First-principles data

1. alpha-tin(II) sulfide (Pnma), S self-interstitial, at the allowed chemical potentials that minimize its formation energy: r²SCAN+rVV10 with HSE06 band edges (remark: further charges may be stable) defect formation energy ΔH_D,q (q = 0, E_F = E_V) 2.20 eV, defect formation energy ΔH_D,q (q = -1, E_F = E_V) 3.49 eV, defect formation energy ΔH_D,q (q = -2, E_F = E_V) 4.26 eV
2. clinopyroxene zinc metasilicate (C2/c), F substituting for O, 8f site at (0.12, 0.26, 0.13), most favorable growth conditions for the defect: r²SCAN with HSE06 band edges defect formation energy ΔH_D,q (q = +1, E_F = E_V) -2.80 eV, defect formation energy ΔH_D,q (q = 0, E_F = E_V) 1.68 eV, defect formation energy ΔH_D,q (q = -1, E_F = E_V) 6.64 eV